Computed values

elementary step Al(C$_2$H$_5$)$_3$* → Al(C$_2$H$_5$)$_2$* + C$_2$H$_5$* over the Al termination of Al$_3$Ti(110) in the presence of preadsorbed chlorine (10.0 atoms/nm²), 1.4 nm² cell by optB88-vdW//rev-vdW-DF2 (remark: the same calculation in rev-vdW-DF2 missed its lab check on clean surfaces' barriers; the layer has a lower arrangement that the search missed; the surface itself rearranges; may include a further rebuilding of the surface; no saddle was found on the path) → peak energy of the proposed reaction pathway with respect to the gaseous reactant -0.40 eV
α-cristobalite SiO2(101) with 4.9 single silanols per nm², band of the antisymmetric deformation of CH3 bonded to Al (2 modes per cell) at the reacting site after the step O-SiMe3* + AlMe2(OiPr) → O-AlMe(OiPr)* + SiMe4 (earlier: SiMe3(NMe2) binds at O-H and loses NMe2 as HNMe2), 1.6 nm² cell by rev-vdW-DF2 (remark: not checked against measurements; the product may have lower forms) → I$_{IR}$ per cell (E ⊥ surface) 0.2 km/mol
bare TiN(100) surface, B atom (bonded to 3 C, and to N of the surface) of intact adsorbed BMe3, coverage 0.86 per nm² by r²SCAN on r²SCAN+rVV10 geometries → ground-state Bader charge of B 1.96 e
amorphous In-Zn oxide (In:Zn = 5:1), O atom (bonded to 3 In and 1 Zn; 2.85 Å from the defect) at interstitial H (charge -1; as a hydroxyl; nearest metals In at 2.4 Å, Zn at 2.5 Å, In at 2.7 Å, In at 2.9 Å and In at 2.9 Å) by DFT-r2SCAN (remark: such values missed their lab check; a learned potential made the glass; it may ionize in a larger cell; metals trap two of the electrons, and in HSE06 such forms are almost never as stable as charge +1) → ¹⁷O C_Q 2.76 MHz, quadrupolar asymmetry parameter η$_Q$ 0.63
the aqueous cleavage of the Si-Si bond of SiF3-Si(SiH3)(GeH3)2 (a cluster model of SiGe) by HF2⁻, 3 further explicit waters, etchant at 1 mol/L, associative path by PBE0-D3(BJ)/SMD//B3LYP-D4 (remark: this method missed its lab check; the change with temperature is unreliable; a lower path may exist) → log10 of the Eyring rate constant per bond (s⁻¹) at 80 °C and 1 M etchant 6.5
unpassivated Ge(111)-2×2 surface with germanium adatoms, reaction SiHCl3(g) → SiCl3* + H* (dissociative adsorption; SiCl3 goes to the Ge rest atom and H to the Ge adatom) at an adatom and the nearest rest atom (bare Ge and bare Ge), 1.66 nm² cell by r²SCAN+rVV10 → zero-point vibrational energy (ZPVE) correction to the barrier height, measured from the adsorbed state -0.03 eV, zero-point correction to E$_{TS}$, with the separated reactants as the zero of energy -0.03 eV, ZPE(adsorbed state before reaction) − ZPE(separated reactants) 0.00 eV, ΔE$_{ZPE}$ of the product state, referenced to the separated reactants -0.03 eV
pristine Ir(111), band of the Ir-C stretch of CH3 bonded to Ir (one mode per cell) at the reacting site after the step Pt(MeCp)Me3 → Pt(MeCp)Me2* + Me*, 1.0 nm² cell by DFT-PBEsol (remark: such values missed their lab check in r2SCAN+rVV10; other bonds also changed, which the equation doesn't show; the product may have lower forms) → harmonic frequency 512 cm⁻¹
2H-MoSe2 (P63/mmc), interstitial Ti by r²SCAN+rVV10 with HSE06 band edges (remark: a lower state may be missing; such peaks were too low in GaN) → PL band maximum ħω_max for radiative capture of a VBM hole in charge state +1 0.87 eV
dissociation step *CCHCCCHCHCC → *CCCHCHCC + *CHC on the (100) facet of Rh by harmonic transition-state theory on r²SCAN+rVV10//rev-vdW-DF2 (remark: the same calculation in rev-vdW-DF2 missed its lab check on barriers; the barrier may be too low, as DFT didn't follow the whole path) → log10 k$_f$(200 °C) in s⁻¹ 3.0, log10 k$_f$(300 °C) in s⁻¹ 4.9, log10 k$_f$(400 °C) in s⁻¹ 6.2, 300 °C reverse rate constant per site at unit coverages, log10(k/s⁻¹) -1.3
NbAl3 (I4/mmm), Au migration by the vacancy mechanism, on Al's site, paired with a vacancy of Al by optB86b-vdW on r²SCAN geometries (remark: the same calculation in r2SCAN missed its lab check) → diffusion activation energy at constant vacancy concentration 1.69 eV
free-standing HfO$_2$ slab (parent phase: monoclinic P21/c, orientation: ($\bar{1}$11), cation layers: 6), with 2 H2O taken up on each face, doped with 2 N for O and 1 O vacancy per 44 Å² cell, dopants in the second cation layer by PBEsol on r²SCAN+rVV10 geometries (remark: not checked against measurements; sensitive to the arrangement of H) → change in E$_{vac}$(dopant side) − E$_{vac}$(far side) due to doping 0.29 eV
single Ti atom adsorbed at an A-type, square-microfaceted step of Zr(0001) by DFT-PBEsol (remark: the same calculation in r2SCAN+rVV10 missed its lab check on metal adatoms; functionals disagree on its spin) → adatom adsorption energy at the lower step edge, referenced to the isolated atom (negative if bound) -5.238 eV
amorphous SiC:H with a hydrogen content of 42 at.% (simulation cell Si$_{40}$C$_{44}$H$_{60}$), reaction Si-C + H2S → Si-SH + H-C of one molecule with one Si-C bond, at one 1.9 Å bond picked for a low transition state, with the attacked Si bonded to 4 C, and the leaving C to 4 Si at angles of 86°, 121° and 122° to the bond by PBE0-D3(BJ) on r²SCAN+rVV10 geometries (remark: barely checked against measurements; the glass is a bond-switching model; probably about 0.2 eV too low, to judge by coupled cluster on molecules) → ΔE‡ (relative to the separated gas molecule and glass) 1.23 eV, reaction barrier measured from the molecule's most stable state beside the bond 1.07 eV
gas-phase oxidative addition Ir(acac)(cod) + N2H4 → Ir(acac)(NH2)2(cod), acac: acetylacetonate, cod: 1,5-cyclooctadiene by transition-state theory with Eckart tunneling on ωB97M-V//ωB97X-D3(BJ) (remark: this method missed its lab check on rates; spin-contaminated; may be far slower at low pressure) → log10 of the reaction efficiency k/k$_{coll}$ at 100 °C in the high-pressure limit -31.5, log10 of the reaction efficiency k/k$_{coll}$ at 200 °C in the high-pressure limit -26.0, log10 of the reaction efficiency k/k$_{coll}$ at 300 °C in the high-pressure limit -22.4, log10 of the reaction efficiency k/k$_{coll}$ at 400 °C in the high-pressure limit -19.9
rhombohedral BaTiO3 (R3m), Si on Ti's site, with the pure elements as reservoirs by DFT-HSE06 (remark: a hybrid suits this metal reservoir poorly; not checked against measurements) → E$_{form}$ (E$_F$ at midgap) 2.61 eV, most stable charge state with the Fermi level at midgap 0.00 e, E$_f$(q = 0, E$_F$ = E$_{VBM}$) 2.61 eV
otherwise H-covered Si(001)-2×1, band of the Ge-Si stretch of SiH3 bonded to Ge (mixed with the motion of the slab's own bonds; one mode per cell) at the reacting site after the step SiH3CH3(g) → SiH3* + CH3* (at the two atoms of one dimer (bare Si and bare Ge)), 2.4 nm² cell by DFT-PBEsol (remark: not checked against measurements; the product may have lower forms; less sure, as it couples to atoms that were held; rough, from few k-points) → absolute IR intensity A per cell (E ∥ surface, both directions summed) 0.5 km/mol